{"formula": "In3Ga2Al2As7", "sg": "I-4m2", "xc": "PET-MAD-S 1.6+D3(BJ) (machine-learned potential)", "average volume per atom [A^3/atom]": 24.8}
{"formula": "MoTiSiGe3", "sg": "C2, monoclinic", "xc": "PBEsol", "average volume per atom [A^3/atom]": 14.8}